{"compound": "C2Ge3Ta2Zr3", "space_group": "Fmmm, No. 69", "method": "HISS", "remark": "doubtful: the cell and its end members may not have kept one structure", "ΔE_mix vs. Pm-3m Zr3TaC and Pm-3m Ge3TaC [meV/atom]": -134.8}